DFT results

CuZrVS4 (space group Imma) | DFT-r2SCAN | elastic stiffness constant C66: 33.3 GPa